{"compound": "bare Mo(110) surface", "system": "etch step SF6(g) → 4 F (each on 3 Mo) + SF2 (on 2 Mo) (SF6 breaking its S-F bond), 1.12 nm^2 surface supercell", "method": "r2SCAN+rVV10", "interatomic F-S distance in the activated complex (bond cleaved by the reaction) [Å]": 1.66, "lower bound for the TS imaginary mode (magnitude) [cm-1]": 240}